DFT results

The band of the umbrella of CH3 bonded to Si (2 modes per cell) at the reacting site after the step O-H* + SiMe3(OEt) → O-SiMe2(OEt)* + CH4 on amorphous SiO₂ with a surface OH density of 4.1 nm⁻² (1.5 nm² supercell) was studied in DFT-PBEsol (remark: not checked against measurements; one small patch, and a learned potential made the glass; the product may have lower forms), where its infrared band strength per cell for out-of-plane polarisation equals 37 km/mol.

Within r2SCAN+rVV10, the band of the C-C stretch of CH bonded to two C and Ru (mixed with the skeletal bend at Ru bonded to two C and 9 Ru; the 4th highest in wavenumber of 5 such; one mode per cell) at the reacting site after the step RuCp2 → Ru(C5H5)* + C5H5* on clean Ru(0001) (1.0 nm² supercell) (remark: the product may have lower forms) is found to have an average length of the stretching bonds of 1.461 Å, a Cartesian force constant of the bonded pair projected onto the bond axis of 22.2 eV/Å² and a portion of the band attributable to the stated motion of 59 %.

N on O's site next to a vacancy of O in monoclinic HfO2 (P21/c) (on the O site with 4 Hf neighbours at a mean 2.20 Å and the O site with 4 Hf neighbours at a mean 2.20 Å, net spin 0 μB at charge -1 and 1 μB at charge -2, in a metastable form at charge -2) was studied in DFT-HSE06 (remark: the pair isn't bound at some charges), where its configuration-coordinate difference ΔQ between the q = -1 and q = -2 equilibrium geometries equals 2.17 amu^½ Å and its largest shift in atomic position between the relaxed -1 and -2 charge states equals 0.11 Å.

the elementary step Hf(NH₃)F₄* → Hf(NH₃)F₃* + F* at the Hf/N-terminated (100) surface of HfN was studied in rev-vdW-DF2 (remark: this method missed its lab check), where its Ea from the adsorbed reactant equals 1.22 eV.

orthorhombic Pmc2₁ MgZnO₂ with W at 2.6×10²¹ cm⁻³ on 12.5% of Zn sites (ordered-alloy crystal, periodically repeated neutral dopant, fixed undoped r2SCAN cell, mirror-only (m) site, no spin–orbit coupling) was studied in TASK on r2SCAN geometries (remark: not checked against measurements; the host is distorted throughout the cell; another form is close in energy, and other methods may prefer it; the valence band edge is ill-defined), where its shift due to doping of the lowest-energy majority-spin level arising from the splitting of the valence band maximum (VBM) equals -0.537 eV, its weight of the valence band maximum (VBM) state in its lowest split level, majority spin equals 12 %, its energy of the second-lowest majority-spin VBM-derived level relative to the undoped VBM equals -0.075 eV and its VBM spectral weight in the second lowest of its split levels (majority spin) equals 41 %.

Within rev-vdW-DF2, the reaction Zr(CH3)* → Zr(CH2)* + H* on Al-terminated D023-ZrAl3(110) (remark: this method puts whole depositions too far uphill) is found to have a reaction energy with each species adsorbed separately of 0.13 eV.

Within DFT-HSE06, polar orthorhombic (Pca21) Hf0.5Zr0.5O2 with S on 1.56% of the anion sites (stress-free, one quasi-random Hf16Zr16O63S cell) (remark: not checked against measurements) is found to have a mean electronic dielectric constant of 4.64.

Within DFT-r2SCAN, Ti in fcc Rh (at the Σ3 (112)[11̄0] STGB) (sitting substitutionally on Rh positions, solute excess counted as 5.65 solute atoms per nm²) is found to have a shortest Ti–Rh interatomic distance of 2.61 Å, a minimum Ti-Ti distance of 2.69 Å, a Ti solute Bader net charge of 1.44 e and an increase in normal expansion over the pure, solute-free grain boundary of 0.03 Å.

Within DD-r2SCAN, P_S in cubic zinc sulfide (total spin moment of 0 μB in the +3 charge state and 1 μB in the +2 charge state) (remark: it has rearranged away from the named sites; one charge is never the lowest (negative U); such values missed their lab check) is found to have a vertical luminescence energy for conduction-band electron capture, initial defect charge +3 of 1.35 eV and a vertical optical ionization energy, hole to the valence band, initial charge state +3 of 2.59 eV.

gas-phase ligand exchange between Ti(CH₃)Br₃ and Al(CH₃)₃ to form Ti(CH₃)₂Br₂ and Al(CH₃)₂Br was studied in ωB97M-V//ωB97X-D3(BJ) (remark: not checked against measurements; a lower saddle may exist), where its TS enthalpy at 298 K relative to separated reactants (singlet pathway, step 2 of 2) equals -9.9 kJ mol⁻¹.

Within DFT-HSE06, Au_Ga in zinc-blende gallium arsenide (charge q = 0, 2S = 2) (remark: rough, as its electronic state depends on the k-points) is found to have an Au self-force constant along the softest principal axis of 5.5 eV/Å², a middle eigenvalue of the on-site force-constant matrix of Au of 5.5 eV/Å² and an on-site force constant of Au along the stiffest direction of 8.3 eV/Å².

Within rev-vdW-DF2 on r2SCAN+rVV10 geometries, isolated Cs atom on substrate-free single-layer h-BN with a 21.8° misorientation tilt boundary of pentagons and heptagons having homonuclear N-N bonds (remark: the same calculation in r2SCAN+rVV10 missed its lab check) is found to have an E_sheet + E_free atom − E_sheet+atom at the most stable site of 0.36 eV, a penetration transition-state energy vs. free atom of 8.88 eV, an energy at the most stable site relative to an adatom on the pristine sheet of -0.06 eV and an ETS for penetration vs. adatom on the pristine sheet of 9.18 eV.

Os_Ti in tetragonal strontium titanate (charge +1, spin 3/2, about C1 symmetry, nucleus: Ti with 6 O at 1.87 to 2.04 Å, 3.93 Å from the atom with the most spin, mean of 3 alike) was studied in PBEsol on HSE06 geometries (remark: not checked against measurements; some of the distortion may be the host's own), where its ⁴⁷Ti quadrupolar coupling constant equals 10.0 MHz.

initially bare monoclinic WO3(001), after adsorbing 0.9 HBr per nm² (1.08 nm² cell) was studied in rev-vdW-DF2//r2SCAN+rVV10, where its ΔV_vac relative to the unmodified surface, referenced to the bulk-like potential in the slab interior equals 0.15 eV.

A nearest-neighbor Fe_Ga–Li_Ga pair in wurtzite gallium nitride (No. 186) (charge -2, spin 5/2, about Cs symmetry, nucleus: Ga with 4 N at 1.88 to 1.98 Å, 3.15 Å from the atom with the most spin, mean of 2 alike) was studied in DFT-HSE06, where its nuclear quadrupole coupling constant (NQCC) of gallium-69 equals -24.0 MHz, its quadrupole asymmetry parameter equals 0.11, its net spin within the atom's Voronoi cell equals 0.007 electrons, its PAW-sphere s spin population of the atom equals 0.002 electrons, its spin-up minus spin-down p occupation in the atom's PAW sphere equals 0.003 electrons and its integrated d spin density inside the atomic PAW sphere equals 0.003 electrons.

Within r2SCAN+rVV10, the reaction O-H* + O-Sn(OH)3* → (O)2Sn(OH)2* + H2O (condensation; following O-H* + SnCl4 → O-SnCl3* + HCl and then O-SnCl3* + H2O → O-SnCl2(OH)* + HCl and then O-SnCl2(OH)* + H2O → O-SnCl(OH)2* + HCl and then O-SnCl(OH)2* + H2O → O-Sn(OH)3* + HCl; the grafted Sn is bonded to one O and two OH of the surface) on hydroxylated α-Al₂O₃(0001), with 15.3 bridging OH per nm² (1.37 nm² surface cell) is found to have an E_HOMO − E_vac of the slab after the reaction step with any gaseous product removed of -6.07 eV, a post-reaction slab LUMO (vs. vacuum, any volatile product removed) of -1.75 eV and a Δμz per cell (z outward, surface after the step minus surface before, any gaseous product removed) of -0.10 e Å.